According to r²SCAN, ZrCu₂Ni₂Ga [Imm2, No. 44] (biaxially strained by +1% in the (001) plane, cell otherwise fixed) has a min. optical phonon freq. at Γ (imag. as negative) of 67.73 cm⁻¹. At the HSE level, NiPtCuAl [Pmmm, No. 47] shows a min. optical phonon freq. at Γ (imag. as negative) of 132.7 cm⁻¹. According to GGA-PBEsol, Ba₄LiZn₃Ge₄ [I4̄2m, No. 121] has a min. optical phonon freq. at Γ (imag. as negative) of 58.80 cm⁻¹. At the r²SCAN level, ilmenite-type NiTiO₃ ([0001] axis strained uniaxially by -1%) (remark: not the ground state) shows a min. optical phonon freq. at Γ (imag. as negative) of 197.0 cm⁻¹. At the rVV10 level, VSTe [P6̄m2, No. 187] shows a min. optical phonon freq. at Γ (imag. as negative) of 28.09 cm⁻¹. According to GGA-PBEsol, AlInGa₂As₃Sb [Amm2, No. 38] ((001) in-plane biaxial strain of +3%) has a min. optical phonon freq. at Γ (imag. as negative) of 31.63 cm⁻¹. According to PET-OMat-S (machine-learned potential), Cu₃BiSe₄ [P4̄3m, No. 215] has a min. optical phonon freq. at Γ (imag. as negative) of 40.33 cm⁻¹. According to rev-vdW-DF2, SnInPSe [P3m1, No. 156] has a min. optical phonon freq. at Γ (imag. as negative) of 42.43 cm⁻¹.